First-principles data

TASK gives O interstitial near the Ge(001) interface with Al₂O₃ (0.5 Å into the Ge from interface 2, the lower (001) face of Ge against Al2O3, bonded to 3 Ge at charge 0, bonded to 1 Al + 2 Ge at charge -2) (remark: one site in one model; a metastable level in HSE06; includes a wider rearrangement of the stack; the defect moves or rebonds away from this site; not converged with the cell's size; the same calculation in HSE06 missed its lab check) a transition level above valence band of Ge (0/-1) of 0.68 eV.
HSE06 gives an O3≡Ge• dangling bond near the GeO₂/Ge(111) interface (in the amorphous GeO₂, 5.9 Å away from interface 2) (remark: one site in one model; its depth differs with its charge; this method missed its lab check) a transition level above valence band of Ge (+1/0) of 0.42 eV, a transition level below conduction band of Ge (+1/0) of 0.24 eV, a transition level above valence band of amorphous GeO2 (+1/0) of 3.77 eV and a transition level below conduction band of amorphous GeO2 (+1/0) of 1.41 eV.
HISS predicts that O interstitial near the Ge(001) interface with HfO₂ (5.9 Å into the amorphous HfO2 from interface 1, the upper (001) face of Ge against HfO2, bonded to 3 Hf + 1 O at charge 0, bonded to 3 Hf at charge -2) (remark: one site in one model; one charge is only metastable; includes a wider rearrangement of the stack; the defect moves or rebonds away from this site; its depth differs with its charge; the same calculation in HSE06 missed its lab check) has a transition level above valence band of Ge (-1/-2) of -0.84 eV.